DFT results

| formula | functional | remark | activation barrier from the adsorbed reactant [eV] |
|---|---|---|---|
| the reaction cyclo[C(CC)CCHCCHCH]* → cyclo[C(CC)CCCCHCH]* + H* on Ru(10-11) | optB88-vdW//rev-vdW-DF2 | the same calculation in rev-vdW-DF2 missed its lab check | 1.07 |